Relaxed structures from a DFT study of a Ga vacancy near the interface of Al2SiO5 on GaN(0001)

They can include metastable forms and reference structures, such as a clean host or a free molecule. Learned potentials proposed many of the starting structures, and made any amorphous part.

A periodic cell (Al30Ga74H4N75O76Si15, charge +3), relaxed in r2SCAN:
274
Lattice="11.4785 0 0 -0.4415 11.47 0 0.5053 -0.5656 23.5528" pbc="T T T"
N 10.344 7.859 0.043
N 7.293 8.632 0.032
N 1.044 10.149 0.03
N 3.615 0.926 0.071
N 0.496 1.693 0.065
N 2.747 4.005 0.127
N 8.073 5.6 0.12
Ga 3.689 7.523 0.127
N 9.424 10.914 0.061
Ga 8.483 0.753 0.497
Ga 5.398 1.526 0.535
N 5.053 6.367 0.457
Ga 5.887 9.843 0.536
Ga 10.691 3.029 0.621
Ga 7.56 3.774 0.56
Ga 4.519 4.62 0.634
Ga 1.417 5.302 0.61
Ga 9.909 6.017 0.579
Ga 0.642 8.347 0.636
Ga 2.861 10.548 0.594
Ga 2.273 2.203 0.694
Ga 9.003 9.119 0.686
Ga -0.286 11.397 0.706
Ga 6.79 6.914 0.777
N 8.474 0.699 2.477
N 5.404 1.502 2.524
N 7.568 3.831 2.531
N 9.855 6.056 2.539
N 5.888 9.807 2.517
N 2.326 2.178 2.623
N 10.679 2.968 2.573
N 1.388 5.254 2.573
N 0.653 8.312 2.571
N 9.014 9.112 2.603
N 2.838 10.524 2.569
N -0.301 11.362 2.624
N 4.438 4.837 2.916
N 3.822 7.101 2.968
Ga 8.034 5.657 3.124
Ga 7.24 8.473 3.124
Ga 6.737 0.171 3.176
Ga 3.672 0.891 3.222
Ga 0.522 1.686 3.248
Ga 8.896 2.49 3.172
Ga 11.09 4.741 3.22
Ga 10.318 7.822 3.21
Ga 1.047 10.102 3.249
Ga 9.374 10.907 3.217
Ga 5.872 3.278 3.259
Ga 2.625 3.962 3.273
Ga 1.793 6.962 3.286
Ga 4.184 9.301 3.268
N 4.418 6.089 3.523
N 4.839 6.185 4.898
N 6.721 0.146 5.123
N 8.912 2.451 5.117
N 8.031 5.516 5.083
N 10.275 7.813 5.149
N 7.147 8.55 5.085
N 3.628 0.9 5.165
N 0.524 1.671 5.185
N 5.835 3.192 5.167
N 2.694 3.947 5.191
N 11.121 4.738 5.155
N 1.841 7.024 5.195
N 4.079 9.323 5.178
N 0.995 10.099 5.184
N 9.361 10.871 5.155
Ga 6.742 6.784 5.712
Ga 11.566 -0.114 5.838
Ga 8.484 0.673 5.795
Ga 5.394 1.401 5.801
Ga 2.285 2.15 5.843
Ga 10.675 2.951 5.797
Ga 7.608 3.725 5.775
Ga 4.472 4.398 5.791
Ga 1.39 5.237 5.845
Ga 9.81 6.031 5.77
Ga 3.593 7.567 5.8
Ga 8.928 9.079 5.774
Ga 5.851 9.838 5.797
Ga 0.536 8.339 5.851
Ga 2.747 10.6 5.853
N 6.662 6.764 7.641
N 8.491 0.667 7.733
N 5.377 1.435 7.729
N 10.687 2.953 7.734
N 7.597 3.717 7.709
N 4.487 4.493 7.706
N 9.812 6.023 7.701
N 3.638 7.53 7.717
N 8.917 9.065 7.719
N 5.822 9.841 7.733
N 11.561 -0.122 7.791
N 2.295 2.172 7.789
N 1.415 5.253 7.761
N 0.559 8.339 7.784
N 2.744 10.588 7.796
Ga 8.034 5.516 8.3
Ga 7.145 8.549 8.345
Ga 6.717 0.171 8.352
Ga 3.638 0.897 8.431
Ga 0.508 1.671 8.412
Ga 8.929 2.451 8.384
Ga 5.822 3.223 8.362
Ga 2.73 3.975 8.406
Ga 11.123 4.735 8.372
Ga 4.93 6.255 8.404
Ga 1.873 7.036 8.406
Ga 10.262 7.804 8.372
Ga 4.065 9.305 8.441
Ga 9.339 10.841 8.423
Ga 0.983 10.12 8.496
N 8.058 5.535 10.217
N 6.708 0.199 10.265
N 8.938 2.47 10.335
N 5.809 3.248 10.296
N 11.148 4.733 10.307
N 4.931 6.243 10.341
N 1.889 7.037 10.326
N 10.303 7.795 10.303
N 7.135 8.537 10.272
N 3.639 0.9 10.381
N 0.494 1.672 10.364
N 2.728 3.984 10.357
N 4.057 9.28 10.394
N 9.303 10.83 10.392
N 0.979 10.155 10.497
Ga 5.408 1.445 10.937
Ga 2.281 2.18 10.893
Ga 7.591 3.78 10.856
Ga 9.817 6.022 10.858
Ga 6.708 6.759 10.896
Ga 5.844 9.855 10.89
Ga 8.437 0.686 10.963
Ga 10.688 2.984 10.993
Ga 4.492 4.49 11.027
Ga 1.414 5.28 10.959
Ga 0.577 8.308 10.962
Ga 8.896 8.996 11.003
Ga 11.476 -0.088 11.055
Ga 3.632 7.498 11.12
Ga 2.812 10.589 11.142
H 8.98 8.637 12.483
O 6.036 10.289 12.598
O 7.575 3.819 12.703
O 9.778 5.654 12.695
O 6.826 6.396 12.677
O 8.359 1.053 12.823
O 5.479 1.799 12.793
O 2.256 2.037 12.755
O 1.149 5.463 12.842
O 1.003 8.212 12.767
O 11.088 0.345 12.897
O 11.112 3.137 12.888
O 4.159 4.157 12.875
O 3.569 7.041 12.894
O 3.313 10.61 12.916
Al 7.14 2.24 13.408
Al 0.619 1.746 13.516
Al 11.121 4.816 13.497
Al 8.184 5.425 13.512
Al 3.892 2.239 13.565
Al 2.124 6.657 13.769
Al 9.516 0.16 13.887
O 8.154 10.072 14.041
Si 6.467 10.058 14.096
Si 0.581 8.848 14.202
Al 6.35 7.054 14.284
Si 4.273 4.781 14.403
Si 2.884 10.862 14.435
O 10.516 8.896 14.48
O 1.37 10.223 14.492
O 8.13 7.034 14.603
O 5.934 8.652 14.658
O 3.518 0.976 14.77
O 5.525 5.632 14.843
O 8.757 4.498 14.899
Al 8.859 8.616 14.858
O 2.877 5.42 15.044
O 6.494 -0.281 15.139
O 7.222 2.367 15.081
O 4.175 3.256 15.071
O 1.176 7.55 15.083
O 0.813 1.653 15.173
O 11.189 5.262 15.268
O 9.717 0.747 15.465
O 3.578 10.316 15.874
Si 9.761 4.792 16.053
Al 0.109 6.787 16.422
Al 3.815 2.232 16.545
O 8.646 9.138 16.466
Si 6.768 2.443 16.562
Al 5.216 11.053 16.637
Al 1.124 1 16.68
O 5.432 1.482 16.831
Al 2.554 4.837 16.811
Al 9.494 1.263 17.034
O 1.491 3.452 16.995
O 10.02 3.46 16.977
O 9.727 6.17 16.969
O 0.782 10.71 16.965
O 6.579 3.9 17.172
O 2.774 1.044 17.351
O 1.493 6.161 17.379
O 11.216 8.197 17.395
Al 2.677 10.69 17.428
O 3.979 6.897 17.513
O 7.833 1.668 17.594
O 3.901 3.839 17.578
O 6.776 6.922 17.642
Si 8.175 9.693 17.85
O 6.571 10.154 17.767
Al 11.543 3.278 17.876
O 11.247 1.43 17.967
Si 0.417 9.485 17.986
O 9.393 -0.294 18.219
Al 8.471 6.825 18.19
O 2.046 9.099 18.199
O 4.254 10.831 18.226
Si 5.352 7.06 18.345
Al 2.469 7.351 18.318
Al 5.435 4.081 18.448
O 8.465 8.488 18.908
Al 5.496 10.139 19.224
Al 10.741 0.138 19.294
O 8.762 5.411 19.309
O 5.347 5.658 19.325
O 5.063 8.354 19.346
O 11.24 10.191 19.256
Al 7.487 1.842 19.416
O 11.281 4.168 19.366
O 9.103 2.651 19.586
O 6.119 2.933 19.642
Si 9.674 4.205 19.774
O 7.177 0.161 20.004
O 2.28 6.93 19.951
O 10.653 0.942 20.93
Al 5.687 5.961 21.045
O 5.386 10.099 21.083
O 1.773 -0.338 21.312
O 1.407 2.578 21.312
O 2.394 4.701 21.27
O 9.465 7.281 21.301
O 6.422 7.501 21.31
O 2.962 9.043 21.331
O 7.571 2.1 21.407
O 10.033 3.941 21.401
O 0.45 6.09 21.434
Si 2.386 6.329 21.424
Al 4.653 8.491 21.395
O 0.293 8.672 21.431
O 8.07 9.876 21.378
Al 9.383 2.218 21.542
O 4.563 2.436 21.464
Si 6.122 2.954 21.537
Al 0.458 4.234 21.463
Si 6.798 10.846 21.497
O 6.382 4.541 21.628
O 4.122 6.657 21.6
Al 8.003 8.144 21.654
Al 0.819 1.004 21.759
Al 3.052 3.176 21.81
Si 10.953 7.344 21.844
Si 1.57 9.624 21.799
H 4.085 0.373 22.602
H 9.923 10.285 22.594
H 8.498 5.106 22.657
N 7.199 -0.305 23.276
N 2.336 6.515 23.343
N 9.449 1.973 23.44
N 4.672 8.767 23.449
N 6.273 2.751 23.529
N 11.715 4.189 23.464

A periodic cell (Al30Ga74H4N75O76Si15, charge +4, net moment 1 μB), relaxed in r2SCAN:
274
Lattice="11.4785 0 0 -0.4415 11.47 0 0.5053 -0.5656 23.5528" pbc="T T T"
N 3.573 0.897 0.043
N 0.451 1.656 0.048
N 2.658 3.953 0.006
N 0.999 10.114 0.026
Ga 4.457 4.567 0.149
N 7.97 5.541 0.135
N 10.268 7.817 0.058
N 7.196 8.487 0.118
N 9.372 10.825 0.087
Ga 8.465 0.694 0.488
Ga 5.368 1.433 0.491
Ga 7.523 3.684 0.48
Ga 1.386 5.296 0.54
Ga 3.53 7.589 0.514
Ga 2.236 2.179 0.629
Ga 10.661 2.999 0.595
Ga 9.836 5.979 0.569
N 4.834 6.275 0.632
Ga 0.563 8.321 0.649
Ga 5.862 9.802 0.569
Ga 2.801 10.552 0.593
Ga 8.913 9.037 0.724
Ga -0.334 11.358 0.686
Ga 6.598 6.775 0.789
N 3.371 7.812 2.438
N 8.485 0.67 2.482
N 5.408 1.429 2.492
N 7.645 3.728 2.491
N 1.416 5.314 2.527
N 9.813 6.048 2.547
N 5.859 9.855 2.547
N 2.31 2.201 2.575
N 10.712 2.983 2.561
N 0.527 8.338 2.59
N 8.912 9.067 2.649
N 2.76 10.653 2.56
N -0.34 11.362 2.614
N 6.612 6.726 2.908
Ga 6.756 0.145 3.193
Ga 3.651 0.935 3.212
Ga 0.512 1.667 3.228
Ga 8.976 2.423 3.169
Ga 6.088 3.023 3.24
Ga 11.113 4.771 3.196
Ga 1.848 7.066 3.232
Ga 10.264 7.824 3.245
Ga 4.094 9.39 3.192
Ga 1.013 10.113 3.233
Ga 9.366 10.875 3.226
Ga 2.43 3.934 3.268
Ga 8.154 5.432 3.256
Ga 7.156 8.638 3.32
N 5.61 6.003 3.515
N 5.364 6.172 4.764
N 6.758 0.196 5.141
N 8.966 2.474 5.119
N 5.89 3.225 5.105
N 2.792 4.027 5.112
N 11.203 4.771 5.136
N 4.125 9.394 5.148
N 3.666 0.961 5.154
N 0.585 1.72 5.167
N 8.146 5.52 5.173
N 1.901 7.071 5.169
N 10.298 7.843 5.184
N 7.226 8.672 5.229
N 1.026 10.138 5.179
N 9.414 10.917 5.166
Ga 4.566 4.493 5.705
Ga 0.135 -0.062 5.843
Ga 8.53 0.703 5.816
Ga 5.425 1.441 5.811
Ga 2.342 2.209 5.835
Ga 10.73 2.989 5.797
Ga 7.674 3.742 5.815
Ga 1.458 5.301 5.831
Ga 9.908 6.052 5.819
Ga 6.912 6.886 5.82
Ga 0.556 8.383 5.85
Ga 2.766 10.673 5.846
Ga 3.499 7.782 5.876
Ga 9.002 9.152 5.85
Ga 5.874 9.906 5.861
N 4.549 4.563 7.633
N 8.536 0.707 7.747
N 5.42 1.49 7.727
N 10.734 2.997 7.729
N 7.641 3.752 7.728
N 1.472 5.298 7.742
N 9.878 6.059 7.735
N 6.748 6.826 7.715
N 3.684 7.593 7.735
N 11.608 -0.07 7.792
N 2.345 2.237 7.768
N 0.608 8.381 7.782
N 8.977 9.116 7.779
N 5.859 9.898 7.782
N 2.785 10.639 7.789
Ga 8.1 5.551 8.337
Ga 6.761 0.23 8.382
Ga 3.677 0.952 8.428
Ga 0.557 1.72 8.413
Ga 8.98 2.487 8.401
Ga 5.857 3.28 8.361
Ga 2.797 4.035 8.39
Ga 11.186 4.769 8.389
Ga 4.991 6.306 8.4
Ga 1.906 7.076 8.426
Ga 10.316 7.844 8.405
Ga 7.199 8.619 8.411
Ga 4.11 9.376 8.484
Ga 1.023 10.165 8.501
Ga 9.392 10.895 8.457
N 8.101 5.573 10.241
N 6.747 0.252 10.287
N 8.98 2.512 10.341
N 5.838 3.299 10.287
N 2.775 4.034 10.338
N 11.197 4.771 10.314
N 4.965 6.293 10.335
N 1.924 7.081 10.333
N 10.342 7.83 10.323
N 7.173 8.596 10.335
N 3.673 0.948 10.37
N 0.536 1.714 10.358
N 4.095 9.33 10.417
N 9.343 10.876 10.412
N 1.011 10.194 10.492
Ga 5.438 1.495 10.941
Ga 2.319 2.233 10.889
Ga 7.624 3.815 10.862
Ga 9.861 6.056 10.88
Ga 6.745 6.8 10.91
Ga 5.877 9.916 10.948
Ga 8.479 0.734 10.986
Ga 10.729 3.023 10.998
Ga 4.532 4.542 11.039
Ga 1.459 5.321 10.971
Ga 0.61 8.35 10.979
Ga 8.949 9.041 11.038
Ga 11.517 -0.044 11.066
Ga 3.665 7.544 11.133
Ga 2.835 10.639 11.137
H 9.087 8.68 12.511
O 6.001 10.412 12.648
O 2.278 2.074 12.745
O 7.588 3.835 12.701
O 9.796 5.664 12.705
O 6.828 6.393 12.68
O 8.395 1.092 12.839
O 5.495 1.837 12.791
O 1.172 5.495 12.844
O 0.979 8.238 12.784
O 11.114 0.375 12.898
O 11.14 3.163 12.885
O 4.176 4.196 12.87
O 3.569 7.088 12.897
O 3.305 10.649 12.904
Al 7.158 2.265 13.413
Al 0.644 1.775 13.513
Al 11.151 4.839 13.496
Al 8.197 5.438 13.515
Al 3.909 2.269 13.564
Al 2.135 6.69 13.79
Al 9.539 0.173 13.9
O 8.15 10.093 14.018
Si 6.466 10.087 14.123
Si 0.56 8.873 14.221
Al 6.362 7.058 14.286
Si 4.271 4.803 14.409
Si 2.869 10.888 14.419
O 10.502 8.951 14.527
O 1.354 10.257 14.47
O 8.144 7.049 14.594
O 5.924 8.657 14.611
O 3.516 1 14.764
O 8.703 4.48 14.902
O 5.526 5.648 14.857
Al 8.841 8.644 14.871
O 2.884 5.461 15.037
O 7.195 2.324 15.091
O 4.166 3.277 15.068
O 1.148 7.568 15.095
O 6.521 -0.312 15.237
O 0.828 1.674 15.17
O 11.149 5.261 15.258
O 9.754 0.733 15.487
O 3.549 10.312 15.846
Si 9.731 4.752 16.039
Al 11.53 6.769 16.419
O 8.494 9.172 16.449
Al 3.697 2.216 16.512
Al 1.032 0.895 16.634
Si 6.716 2.385 16.564
Al 5.594 -0.398 16.675
O 5.352 1.466 16.841
O 10.022 3.402 16.934
O 1.53 3.525 16.947
Al 2.616 4.931 16.856
O 0.704 10.622 16.919
Al 9.478 1.291 17.04
O 9.672 6.112 16.97
O 6.569 3.837 17.199
O 2.684 0.98 17.306
O 1.401 6.16 17.393
O 11.093 8.167 17.383
Al 2.589 10.636 17.377
O 3.836 6.553 17.486
O 6.708 6.799 17.543
O 7.782 1.609 17.599
O 3.87 3.753 17.591
Al 11.585 3.272 17.815
O 11.246 1.405 17.945
Si 8.119 9.677 17.88
O 6.516 10.176 17.909
Si 0.346 9.422 17.972
O 1.986 9.028 18.142
O 9.37 -0.327 18.22
Si 5.275 6.838 18.221
Al 8.4 6.752 18.16
O 4.15 10.749 18.214
Al 2.402 7.294 18.347
Al 5.383 3.947 18.432
O 8.386 8.411 18.871
O 4.887 8.124 19.15
Al 5.28 9.819 19.123
O 11.218 10.158 19.249
Al 10.716 0.111 19.282
O 11.279 4.172 19.303
O 8.703 5.346 19.299
O 5.341 5.522 19.288
Al 7.538 1.872 19.42
O 9.162 2.608 19.496
O 6.039 2.82 19.646
Si 9.683 4.174 19.726
O 2.146 6.958 19.983
O 7.547 0.36 20.345
O 10.617 0.904 20.917
O 5.49 9.985 20.916
Al 5.47 5.955 20.989
O 2.365 4.68 21.229
O 1.696 -0.37 21.306
O 1.337 2.547 21.256
O 9.41 7.166 21.329
O 6.349 7.402 21.313
O 2.965 9.139 21.317
O 4.462 2.199 21.421
O 7.609 2.559 21.383
Si 5.988 2.854 21.442
O 10.043 3.899 21.354
Al 0.424 4.208 21.427
Si 2.336 6.317 21.438
O 0.256 8.619 21.447
Al 9.361 2.187 21.498
O 0.398 6.043 21.459
O 8.09 9.69 21.454
Si 6.879 10.728 21.491
O 4.008 6.713 21.559
Al 4.587 8.485 21.585
Al 0.759 0.977 21.738
Al 2.992 3.102 21.688
Al 7.936 7.982 21.721
O 5.678 4.439 21.756
Si 1.524 9.601 21.79
Si 10.902 7.293 21.854
H 4.053 0.368 22.573
H 9.863 10.173 22.62
H 8.456 5.083 22.67
N 7.186 -0.4 23.271
N 2.272 6.512 23.336
N 9.425 1.903 23.407
N 6.238 2.628 23.49
N 11.657 4.162 23.465
N 4.641 8.765 23.478

A periodic cell (Al30Ga74H4N75O76Si15, charge +4, net moment 1 μB), relaxed in r2SCAN:
274
Lattice="11.4785 0 0 -0.4415 11.47 0 0.5053 -0.5656 23.5528" pbc="T T T"
N 3.555 0.911 0.026
N 0.417 1.653 0.048
N 2.622 3.948 0.034
Ga 3.56 7.501 0.021
N 0.967 10.123 0.031
N 4.897 6.236 0.073
N 10.25 7.827 0.055
N 7.181 8.555 0.084
N 9.347 10.851 0.07
N 7.964 5.58 0.187
Ga 8.436 0.72 0.479
Ga 5.356 1.476 0.478
Ga 7.516 3.722 0.544
Ga 4.431 4.464 0.528
Ga 1.346 5.27 0.547
Ga 5.821 9.831 0.519
Ga 2.785 10.542 0.546
Ga 2.193 2.176 0.645
Ga 10.638 3.004 0.603
Ga 9.813 5.988 0.585
Ga 0.547 8.33 0.616
Ga 6.554 6.831 0.701
Ga 8.901 9.063 0.689
Ga -0.363 11.368 0.693
N 8.489 0.688 2.473
N 5.392 1.421 2.479
N 7.585 3.74 2.531
N 4.423 4.223 2.46
N 1.404 5.277 2.532
N 5.88 9.899 2.517
N 2.749 10.605 2.538
N 2.259 2.175 2.586
N 10.678 2.969 2.566
N 9.777 6.041 2.57
N 0.569 8.331 2.566
N 8.943 9.091 2.618
N -0.342 11.356 2.618
N 6.518 6.795 2.817
Ga 6.761 0.234 3.173
Ga 3.627 0.964 3.188
Ga 0.504 1.683 3.235
Ga 8.917 2.461 3.177
Ga 5.861 3.193 3.171
Ga 2.687 3.969 3.191
Ga 11.083 4.729 3.204
Ga 10.232 7.808 3.236
Ga 0.999 10.119 3.248
Ga 9.366 10.904 3.225
Ga 8.047 5.469 3.255
Ga 1.565 6.947 3.325
Ga 7.196 8.703 3.267
Ga 4.184 9.664 3.277
N 5.295 6.823 3.458
N 5.221 6.613 4.72
N 6.755 0.178 5.126
N 3.652 0.935 5.144
N 8.948 2.458 5.127
N 5.878 3.223 5.118
N 2.754 3.985 5.135
N 11.189 4.752 5.141
N 4.108 9.383 5.139
N 0.55 1.691 5.178
N 8.128 5.493 5.174
N 1.914 7.046 5.155
N 10.314 7.823 5.171
N 7.228 8.632 5.175
N 1.016 10.12 5.18
N 9.398 10.894 5.162
Ga 3.66 7.609 5.738
Ga 8.524 0.689 5.817
Ga 5.422 1.411 5.8
Ga 2.299 2.169 5.833
Ga 10.709 2.969 5.806
Ga 7.648 3.716 5.816
Ga 1.452 5.24 5.84
Ga 9.893 6.028 5.813
Ga 6.904 6.825 5.795
Ga 9.003 9.123 5.835
Ga 5.892 9.882 5.844
Ga 11.593 -0.085 5.851
Ga 4.475 4.231 5.853
Ga 0.575 8.368 5.865
Ga 2.753 10.645 5.859
N 8.532 0.679 7.748
N 5.41 1.46 7.724
N 10.728 2.974 7.738
N 7.634 3.723 7.737
N 4.533 4.507 7.708
N 1.466 5.269 7.747
N 9.871 6.035 7.73
N 6.738 6.788 7.692
N 3.697 7.543 7.657
N 11.599 -0.102 7.796
N 2.335 2.2 7.777
N 0.61 8.351 7.783
N 8.974 9.086 7.76
N 5.859 9.865 7.755
N 2.78 10.609 7.788
Ga 8.094 5.521 8.338
Ga 6.754 0.2 8.372
Ga 3.672 0.918 8.44
Ga 0.546 1.69 8.424
Ga 8.975 2.462 8.41
Ga 5.871 3.232 8.403
Ga 2.763 3.995 8.435
Ga 11.177 4.748 8.397
Ga 4.985 6.282 8.402
Ga 1.931 7.05 8.399
Ga 10.314 7.815 8.403
Ga 7.196 8.578 8.386
Ga 4.101 9.319 8.437
Ga 1.019 10.139 8.507
Ga 9.383 10.863 8.461
N 8.102 5.544 10.242
N 6.739 0.222 10.273
N 8.978 2.482 10.35
N 5.84 3.262 10.32
N 11.195 4.748 10.322
N 4.966 6.254 10.335
N 1.933 7.048 10.313
N 10.342 7.806 10.32
N 7.172 8.556 10.3
N 3.669 0.91 10.384
N 0.531 1.686 10.366
N 2.77 4 10.371
N 4.093 9.285 10.375
N 9.339 10.844 10.42
N 1.01 10.167 10.491
Ga 2.314 2.195 10.909
Ga 7.63 3.789 10.88
Ga 9.859 6.034 10.888
Ga 6.745 6.77 10.909
Ga 5.872 9.873 10.903
Ga 8.468 0.701 10.989
Ga 5.434 1.455 10.962
Ga 10.727 2.998 11.013
Ga 1.456 5.298 10.987
Ga 0.618 8.317 10.963
Ga 8.936 9.007 11.031
Ga 11.516 -0.071 11.077
Ga 4.53 4.509 11.07
Ga 3.668 7.511 11.127
Ga 2.843 10.587 11.137
H 9.017 8.611 12.499
O 6.06 10.349 12.596
O 7.597 3.818 12.716
O 9.803 5.657 12.714
O 6.835 6.38 12.68
O 8.387 1.071 12.839
O 5.492 1.807 12.806
O 2.271 2.062 12.757
O 1.017 8.2 12.756
O 11.124 0.363 12.911
O 11.135 3.15 12.894
O 4.184 4.158 12.912
O 1.187 5.461 12.864
O 3.595 7.038 12.889
O 3.339 10.49 12.896
Al 7.152 2.244 13.424
Al 0.646 1.77 13.537
Al 11.149 4.824 13.519
Al 8.203 5.42 13.533
Al 3.901 2.23 13.601
Al 2.171 6.648 13.8
Al 9.543 0.166 13.896
O 8.174 10.079 14.026
Si 6.486 10.073 14.091
Si 0.588 8.833 14.189
Al 6.358 7.045 14.284
Si 4.297 4.765 14.45
Si 2.897 10.815 14.401
O 10.523 8.872 14.465
O 1.365 10.216 14.461
O 8.136 7.024 14.607
O 5.948 8.654 14.614
O 3.51 0.916 14.7
Al 8.865 8.612 14.847
O 8.776 4.474 14.905
O 5.564 5.61 14.863
O 6.51 -0.275 15.141
O 7.196 2.389 15.091
O 4.149 3.242 15.12
O 2.933 5.462 15.091
O 1.19 7.548 15.078
O 0.832 1.752 15.2
O 11.193 5.267 15.283
O 9.769 0.758 15.465
O 3.583 10.284 15.854
Si 9.769 4.781 16.067
Al 0.093 6.791 16.41
O 8.635 9.15 16.441
Al 1.115 0.964 16.647
Si 6.749 2.439 16.576
Al 5.204 11.057 16.624
Al 3.785 2.316 16.672
O 5.402 1.492 16.841
Al 2.668 4.958 16.921
O 0.775 10.69 16.917
Al 9.517 1.312 17.02
O 10.064 3.442 16.984
O 9.698 6.157 16.973
O 1.604 3.534 17.069
O 6.617 3.888 17.223
O 2.758 1.034 17.333
O 1.45 6.191 17.394
O 11.185 8.207 17.363
Al 2.674 10.682 17.394
O 7.828 1.621 17.558
O 3.903 6.69 17.643
O 3.972 3.858 17.672
O 6.699 6.836 17.724
O 6.543 10.11 17.736
Si 8.157 9.682 17.83
Al 11.616 3.289 17.874
O 11.275 1.426 17.955
Si 0.405 9.481 17.952
O 9.38 -0.302 18.211
Al 8.424 6.783 18.198
O 2.038 9.099 18.169
O 4.238 10.82 18.211
Al 2.402 7.359 18.349
Al 5.51 4.065 18.539
Si 5.298 6.936 18.472
O 8.43 8.462 18.876
Al 5.476 10.109 19.198
O 11.251 10.189 19.232
Al 10.738 0.127 19.262
O 8.749 5.363 19.286
O 4.965 8.313 19.348
Al 7.501 1.72 19.376
O 11.26 4.119 19.396
O 5.336 5.59 19.5
O 9.09 2.585 19.553
O 6.154 2.818 19.636
Si 9.63 4.144 19.755
O 7.134 0.04 19.941
O 2.107 6.994 19.973
O 10.614 0.888 20.918
O 5.331 10.051 21.083
O 2.281 4.692 21.214
O 1.727 -0.366 21.312
O 1.343 2.542 21.272
Al 5.638 5.836 21.324
O 9.361 7.243 21.326
Al 4.586 8.431 21.291
O 7.572 1.91 21.367
O 4.551 2.565 21.413
O 9.959 3.886 21.392
Al 0.373 4.199 21.403
O 0.338 6.06 21.436
Si 2.256 6.316 21.399
O 6.311 7.454 21.353
O 2.909 9.037 21.363
O 8.011 9.81 21.401
Al 9.355 2.151 21.52
Si 6.175 2.894 21.485
O 6.625 4.448 21.528
O 0.203 8.649 21.453
Si 6.75 10.797 21.477
O 3.99 6.647 21.55
Al 0.766 0.972 21.74
Al 2.98 3.17 21.727
Al 7.898 8.088 21.686
Si 10.854 7.317 21.846
Si 1.497 9.594 21.791
H 4.022 0.353 22.555
H 9.854 10.217 22.602
H 8.387 5.066 22.719
N 7.152 -0.364 23.268
N 2.213 6.493 23.315
N 9.407 1.933 23.432
N 6.266 2.67 23.42
N 11.622 4.17 23.46
N 4.596 8.729 23.515
